formula  space group  system  method  computed band gap [eV]  measured
TaSe2  #166  two-dimensional structure, 2 layers thick  HSE06+D3(BJ)  0.00  bulk TaSe2 (phase not stated): band gap = 0 eV (a metal, no gap)
Sr6Pt2Au  #162  (11-20)-oriented surface, 11.1 Å slab  HISS  0.00  -